First-principles data

formula, case, method, remark, result
Mg grain-boundary diffusion in fcc Cu along the Σ5 (310)[001] symmetric tilt boundary, -, r2SCAN, this method missed its lab check; may depend on the cell's width, "activation enthalpy of diffusion in the [001] direction, including any defect formation enthalpy 1.66 eV; activation energy in the easiest direction minus the bulk value -0.12 eV; activation energy of the triple product sδD_gb minus that of bulk diffusion (easiest direction) -1.05 eV"
Co diffusion along the Ru(0001)/Ti-terminated TiN(111) coincidence interface, "16:13 supercell match, relative rotation 13.9°, with the strain (0.3% and 0.3%) applied to TiN", r2SCAN, this method missed its lab check; an idealized interface, "activation enthalpy of diffusion in the [2-1-10] direction, including any defect formation enthalpy 4.13 eV; activation enthalpy of diffusion in the [01-10] direction, including any defect formation enthalpy 4.13 eV; activation energy in the easiest direction minus the bulk value -0.67 eV; activation energy of the triple product sδD_gb minus that of bulk diffusion (easiest direction) -1.12 eV"
Nb diffusion in bulk Ir, -, RPBE, the same calculation in r2SCAN missed its lab check, "Q_d, including any defect formation 4.10 eV"
O diffusion along the Cu(111)/Al-terminated α-Al2O3(0001) coincidence interface, "13:4 supercell match, relative rotation 13.9°, with the strain (-4.2% and -4.2%) applied to Al2O3", RPBE, the same calculation in r2SCAN missed its lab check; an idealized interface; the cell's two interfaces act on each other across the thin layer, "activation enthalpy of diffusion in the [-101] direction, including any defect formation enthalpy 1.91 eV; activation enthalpy of diffusion in the [1-21] direction, including any defect formation enthalpy 1.91 eV; activation energy in the easiest direction minus the bulk value 1.44 eV; activation energy of the triple product sδD_gb minus that of bulk diffusion (easiest direction) -1.33 eV"